First-principles data

TaMoPt2 (space group Pmm2) was studied in DFT (PBEsol), where its E_f equals -0.5 eV per atom.